## Al(CH3)3 adsorbed on Mo(321) precovered with 3.6 N(CH3)2 per nm², 1.11 nm² cell
rev-vdW-DF2 results
remark: this method missed its lab check on clean surfaces; the layer rearranges into a higher form than its reference, and a lower one may exist; an adsorbed state may be short-lived; it may split as it lands
energy of adsorption (negative = exothermic): -0.63 eV
adsorption energy difference from the bare surface (positive if weaker): 1.84 eV